{"formula": "MgScGaO4 (magnesium scandium gallium oxide)", "sg": "#160", "case": "ε = +4.5% along [0001], all other strain components zero", "xc": "LDA", "strain-induced change in total energy [meV/atom]": 16.59, "stress along the uniaxial loading direction (positive for tension) [GPa]": 10.49}